Simulation summary

Task: estimate the HSE06 at r2SCAN's lattice result for a nitrogen–niobium defect pair (NO–NbZr) in baddeleyite (ZrO<sub>2</sub>) (charge 0, at a 4-fold site of O, C1 symmetry).
Answer: N-Nb bond distance at the defect site 1.936 angstrom